Computed values

wurtzite AlN (space group P63mc), vanadium (V, which isn't a vacancy) on Al's site; HSE06 (remark: this method missed its lab check); upper limit of the stable charge-state range: 2 e; lowest stable charge state: -1 e
Al₂Y (space group Fd-3m, cubic), native Y interstitial (Yᵢ), in an open site, not as a dumbbell, lowest such form found; PBEsol + dilute-defect thermodynamics (remark: not checked against measurements); Arrhenius formation energy at 300 °C at exact stoichiometry: 5.76 eV; apparent activation energy of defect formation at 300 °C for a 0.2 at.% Al excess: 6.89 eV; apparent activation energy of defect formation at 300 °C for a 0.2 at.% Y excess: 4.62 eV